First-principles data

At the PBEsol level, Zn at the Σ5 symmetric tilt grain boundary on the (310) plane with [001] tilt axis in fcc Cu (one solute atom per 0.81 nm²) (remark: the same calculation in r2SCAN missed its lab check) shows a segregation energy at the most stable site, relative to a substitutional site in bulk Cu (negative = favorable segregation) of -0.19 eV.

At the r2SCAN level, Mn segregant at the N-terminated Cu(111)/TiN(111) coincidence interface (substituting on the most open Cu site, one solute atom per 0.66 nm², matched at 4:3 surface cells, rotated by 30°, TiN strained by -2.4% and -2.4%) (remark: not checked against measurements; an idealized interface, with no sites tried inside the TiN) shows a solute segregation energy, referenced to a substitutional site in bulk Cu (negative values favour segregation) of -0.03 eV.